Compound, Space group, Case, Method, Remark, Result
cubic TlLu₃C, Pm3̄m, "Cl at the C position, 1 in 8", PET-OMAD-S (machine-learned potential), -, ΔE_sub -0.38 eV
orthorhombic AuLaS₂, Pbcm, "Zr at the La position, 1 in 8", r2SCAN, -, lattice parameter a 6.242 angstrom; lattice parameter b 7.308 angstrom; unit-cell edge length c 7.866 angstrom; mean dopant–neighbour distance over the 11 closest atoms 3.063 angstrom; relative change in mean atomic volume -2.715 %
tetragonal Ag₈Pd, I4/mmm, -, r²SCAN+SOC, doubtful: it includes the strain energy of another functional's geometry, ΔHf -0.04 eV per atom
tetragonal Cu₃NiLa₂Si₄, P4̄m2, -, r2SCAN, -, DOS within ~0.4 eV of EF 0.356 states/eV per atom
orthorhombic InMoO₄, Cmmm, "(010)-oriented surface, 13.6 Å film", HISS, "doubtful: the run may have ended in a false, metastable or unconverged electronic or spin state", calculated band-gap energy 0.00 eV
hexagonal ZnLaSi, P6̄m2, "(112̄0)-oriented surface, 23.0 Å film", r²SCAN+SOC, -, work function φ 3.41 eV
Ni₂TaTe₃, -, "Pd at the Ni position (9-fold site) in a sheet, 1 in 12", HSE06, -, ΔE_sub -0.01 eV
orthorhombic Zn₂AgPd₈, Immm, -, PBEsol, -, Debye temperature derived from elastic moduli 273.7 K
Pd12In3Sb, P4/mmm, "neutral In vacancy (site 2 of 2), 32-atom cell, from the pure elements", rev-vdW-DF2, doubtful: it includes the strain energy of another functional's geometry, ΔEf 3.20 eV
orthorhombic GaTl₂Hf, Fmmm, -, r2SCAN, -, volume 21.6 A^3/atom
tetragonal Os₂NpSi₂, I4/mmm, -, PBEsol, -, DOS within ~0.4 eV of EF 1.605 states/eV per atom; spin polarization P close to the Fermi level 66.17 %; largest on-site spin moment 3.264 μB
orthorhombic Sn₅In₂, Immm, "(100)-oriented surface, 5.0 Å film", r2SCAN, doubtful, DOS within ~0.2 eV of EF 0.594 states/eV per atom